Pd5AlI2 in No. 139, relaxed using the r2SCAN functional; LAK (remark: without dispersion, so weakly bound layers or chains may lie too far apart); resistivity–mean free path product for transport along a, constant-λ approximation: 30.4 ×10⁻¹⁶ Ω m²; (ρ₀λ)_c, constant mean free path: 223 ×10⁻¹⁶ Ω m²; resistivity scaling figure of merit ρλ (constant-λ approximation, from orientation-averaged σ): 42.7 ×10⁻¹⁶ Ω m²
RuAl(110) (clean surface), Cl atom (bonded to Ta, and to Ru of the surface; one of 4 alike) of intact adsorbed TaCl5, areal coverage of 1.00 per square nanometer; r2SCAN on r2SCAN+rVV10 geometries (remark: at best metastable, as a reacted form is lower); ground-state Bader charge of Cl: -0.53 e; Bader charge on Cl in the core-hole state, including the charge of the hole: -0.03 e; ΔN_Bader of the adsorbate (core-hole state minus ground state, overestimates charge transfer): 0.71
single H atom adsorbed on the fcc Cu(100) surface in each periodic cell, cell cross-section parallel to the surface: 102 Å²; LAK + Boltzmann transport (remark: the same calculation in r2SCAN missed its lab check); complement of the specularity parameter, 1 - p (0 for specular scattering): 0.196; resistivity size-effect coefficient per surface, Δρ × t, thick-film limit: 2.24 μΩ cm nm; effective diffuse-scattering area per defect: 19.4 Å²; added resistivity × thickness versus the clean surface, scaled to one defect per nm²: 2.21 μΩ cm nm
CHCHCH* → CHCHC* + H* on the Si-terminated C54-TiSi2(111) surface; rev-vdW-DF2 (remark: this method missed its lab check); ETS − EIS, with the adsorbed reactant as initial state: 1.42 eV
shorted FeCAP made of (001)-oriented Pca21 Hf0.5Zr0.5O2 and (100)-oriented, oxygen-terminated RuO2 electrodes, 8 cation planes thick, ordered alloy, rutile RuO2 strained to fit the film, abrupt single-domain model, polarization counted from cubic fluorite, polarized from bottom to top, with one O vacancy in the outermost layer at the top interface, one per 79 Å², neutral cell, planes counted from the interface that the polarization points away from; r2SCAN+rVV10 (remark: not checked against measurements; the film became distorted at an interface); Fermi-level density of states of cation layer 7: 0.0018 per eV per cation; Fermi-level density of states of cation layer 8: 0.039 per eV per cation
wurtzite-structured Al0.67Sc0.33N(0001) thin film with titanium-terminated TiB2(0001) top and bottom electrodes shorted together, 8-cation-layer monodomain film, minority cations ordered in zigzag chains, sharp interfaces, AlB2-structure TiB2 electrodes strained to the film lattice; RPBE on r2SCAN+rVV10 geometries (remark: the same calculation in r2SCAN+rVV10 missed its lab check; the electrode is strained by up to 6.8%; sensitive to spin; includes any change in the interface's bonding); change in the interfacial barrier EC − EF on ferroelectric switching (P away from minus toward the electrode): -1.07 eV
beta-Ga2O3, Li-for-Ga substitution (LiGa), Ga site with O coordination number 4 and average bond distance 1.84 Å, supercell moment 3 μB for charge +1, 2 μB for charge 0, metastable atomic arrangement for charge 0; HISS (remark: the spin is unsure; such values missed their lab check); E_rel (q = +1, from the q = 0 geometry): 1.43 eV; electron–phonon coupling strength (Huang–Rhys factor) in charge state +1, from the geometry of charge state 0: 34; effective vibrational quantum ħΩ at charge +1 along the generalized coordinate Q between charge states +1 and 0: 38 meV; E_rel (q = 0, from the q = +1 geometry): 1.43 eV; electron–phonon coupling strength (Huang–Rhys factor) in charge state 0, from the geometry of charge state +1: 30; effective vibrational quantum ħΩ at charge 0 along the generalized coordinate Q between charge states +1 and 0: 42 meV
vacuum-separated Hf0.5Zr0.5O2 (210) slab containing 8 cation planes and constructed from the antipolar orthorhombic structure (space group Pbca), indexing cell: 10.0 × 5.2 × 5.1 Å, cation order: alternating Hf/Zr planes, adsorbates: none; r2SCAN+rVV10 (remark: this method missed its lab check); Δd_1,2/d_bulk (cation layers counted from the higher-vacuum-level face): -17.9 %; Δd_2,3/d_bulk (cation layers counted from the higher-vacuum-level face): 8.5 %; Δd_3,4/d_bulk (cation layers counted from the higher-vacuum-level face): -5.4 %; Δd_4,5/d_bulk (cation layers counted from the higher-vacuum-level face): 3.0 %; Δd_5,6/d_bulk (cation layers counted from the higher-vacuum-level face): -5.5 %; Δd_6,7/d_bulk (cation layers counted from the higher-vacuum-level face): 8.4 %